Calculated properties

Mg2FeIrGe2 (Ibam, #72) | r2SCAN | volume 17 Å³/atom
filled skutterudite ThOs4As12 | r2SCAN | modulus of rigidity 104 GPa | Young's modulus 254 GPa | Poisson's ratio 0.22 | calculated density 10 g/cm³ | B 149 GPa | elastic anisotropy (universal index) 0.07
Ba3Ga2N4 (C2/c, #15) | r2SCAN | hole effective mass at 15 degrees from the direction perpendicular to the bc plane 1.1 m_e | effective hole mass along a direction tilted 15° from the c axis 1.8 m_e | hole effective mass along b 5.1 m_e
NdMoO4Br (P-1) | r2SCAN | hole effective mass along a 0.57 m_e
CaPd2Zn4 (P4_2/mnm, #136) | r2SCAN | calcium electric field gradient (V_zz) 1.75 ×10²¹ V/m² | Ca-site field-gradient asymmetry parameter 0.75 | absolute value of the nuclear quadrupole coupling constant of calcium 1.73 MHz | highest-frequency Ca NQR line 0.348 MHz | palladium electric field gradient (V_zz) 11.6 ×10²¹ V/m² | Pd-site field-gradient asymmetry parameter 0.18
RbBiS2 (R3m, #160) | r²SCAN+rVV10 | minimum Bi–S interatomic distance 2.85 Å | minimum Rb–S interatomic distance 3.28 Å
FeNiRh4Al2 (P4/mmm, #123) | r²SCAN with spin–orbit coupling | orbital moment of Fe for c-axis magnetisation 0.048 μ_B | orbital moment of Ni for c-axis magnetisation 0.079 μ_B | orbital moment of Rh for c-axis magnetisation 0.025 μ_B | orbital moment of Fe for a-axis magnetisation 0.046 μ_B | orbital moment of Ni for a-axis magnetisation 0.068 μ_B | orbital moment of Rh for a-axis magnetisation 0.024 μ_B
C2H3KN10O3 (P2_1/c, #14) | r²SCAN+rVV10 | ΔE_f -0.2 eV atom⁻¹
MgUI6 (C2/c, #15) | r²SCAN+rVV10 | magnitude of the U spin magnetic moment with spin-orbit coupling 1.93 μ_B | total spin magnetic moment with spin-orbit coupling 1.92 μB per formula unit
CaSc4Se5 (C2/m, #12) | r2SCAN | interband ε_2 at 0.5 eV 25 | interband ε_2 at 0.75 eV 47 | interband ε_2 at 1 eV 27 | interband ε_2 at 1.25 eV 11 | interband ε_2 at 1.5 eV 5.7 | interband ε_2 at 2 eV 2.4
Ni2AuGa2 (P4/mbm, #127) | r2SCAN | minimum Ni–Ga interatomic distance 2.43 Å | minimum Ni–Au interatomic distance 2.71 Å
Cu2Fe3V(PO4)6 (P1, #1) | r²SCAN+U | net magnetization 0.1 μB/atom
Cs3RbAu2As2 (Pm, #6) | r²SCAN+rVV10 | electron effective mass along b 0.33 m_e | electron effective mass along a direction 6° from [101] 0.40 m_e | electron effective mass along a direction 10° from [10−1] 0.52 m_e
Mg8CoAg2 (Immm) | r2SCAN | ΔE_f 0.0 eV atom⁻¹
indium sesquitelluride (Imm2, #44) | r²SCAN+rVV10 | 44 component of the elastic stiffness tensor in Voigt notation 18.6 GPa | 55 component of the elastic stiffness tensor in Voigt notation 19.1 GPa | 66 component of the elastic stiffness tensor in Voigt notation 6.6 GPa
Zr2TaNbGe2 (Immm, #71) | r2SCAN | number of electrons in occupied 4s states per Ge atom 1.3 | E_F-referenced center of mass of the occupied Ge 4s partial DOS -9.14 eV | number of electrons in occupied 4p states per Ge atom 3.1 | E_F-referenced center of mass of the occupied Ge 4p partial DOS -3.01 eV
C2H7N4O5PZn (P21/c) | r²SCAN+rVV10 | number of electrons in occupied 2p states per O atom 5.1 | mean energy of the filled oxygen 2p states measured from the valence band edge -2.74 eV | number of electrons in occupied 2p states per N atom 4.1 | mean energy of the filled nitrogen 2p states measured from the valence band edge -5.22 eV | number of electrons in occupied 1s states per H atom 0.5 | mean energy of the filled hydrogen 1s states measured from the valence band edge -7.56 eV
Sc2Fe3Ge4 (Fmmm, #69) | r2SCAN | net magnetization 0.7 μB/atom
manganese gallium nitride (Pm-3m, #221) | r2SCAN | number of electrons in occupied 2p states per N atom 4.4 | E_F-referenced center of mass of the occupied N 2p partial DOS -6.14 eV
V4Ga2CN (P-3m1, #164) | r2SCAN | average V Bader charge 1.20 e | average Ga Bader charge -0.65 e | average C Bader charge -1.79 e | average N Bader charge -1.74 e
Ca2AlMoO5 (Cc, #9) | r²SCAN+U | modulus of rigidity 53.4 GPa | Young's modulus 141 GPa | Poisson's ratio 0.32 | calculated density 4.06 g/cm³ | B 130 GPa | elastic anisotropy (universal index) 1.0
auric selenide (C2/c, #15) | r²SCAN+rVV10 | theoretical minimum vertical gap between the valence and conduction bands 0.20 eV | theoretical band gap including spin-orbit coupling 0.13 eV
CaLa3Ir8 (R3m, #160) | r2SCAN | 400–700 nm absorption cross section per volume of a sphere in water in the small-particle limit 14 μm²/μm³ | 700–1350 nm absorption cross section per volume of a sphere in water in the small-particle limit 2.5 μm²/μm³
Ba2ZnSi (Amm2, #38) | r2SCAN | average Ba Bader charge 1.10 e | average Zn Bader charge -0.72 e | average Si Bader charge -1.48 e
Ca2MgPt7P3 (I-4m2) | r2SCAN | minimum Pt–P interatomic distance 2.28 Å | minimum Mg–Pt interatomic distance 2.82 Å | smallest platinum–platinum separation d_min 2.82 Å | minimum Ca–P interatomic distance 3.03 Å
BaRhIrAs2 (I-4m2), 193Ir Mössbauer spectrum | r2SCAN | Ir Mössbauer isomer shift with respect to iridium metal -0.66 mm/s
RbTlPuCl6 (P-31c, #163) | r²SCAN+rVV10 | E_hull 48 meV/atom | cohesion energy 3.62 eV atom⁻¹ | calculated density 4.11 g/cm³ | formation energy with SOC -1.975 eV atom⁻¹
Li2CrVSe4 (P2/m) | r2SCAN | ΔE_f -1.1 eV atom⁻¹
SrAm3V4O16 (P-4m2, #115) | r2SCAN | density of states at the Fermi level 0.39 per eV per atom
iron(III) titanate (Cmcm, #63) | HSE06 | largest sphere-integrated Fe moment magnitude 3.95 μ_B
HfZr2Sb2 (P4/mbm, #127) | r2SCAN | number of electrons in occupied 5d states per Hf atom 3.1 | E_F-referenced center of mass of the occupied Hf 5d partial DOS -2.01 eV | number of electrons in occupied 4d states per Zr atom 3.3 | E_F-referenced center of mass of the occupied Zr 4d partial DOS -2.41 eV | number of electrons in occupied 5s states per Sb atom 1.4 | E_F-referenced center of mass of the occupied Sb 5s partial DOS -10.70 eV
Ti2Ni2GeSb (I-42d) | r2SCAN | titanium electric field gradient (V_zz) 0.57 ×10²¹ V/m² | Ti-site field-gradient asymmetry parameter 0.64 | absolute value of the nuclear quadrupole coupling constant of titanium 3.42 MHz | highest-frequency Ti NQR line 0.701 MHz | nickel electric field gradient (V_zz) -2.06 ×10²¹ V/m² | Ni-site field-gradient asymmetry parameter 0.95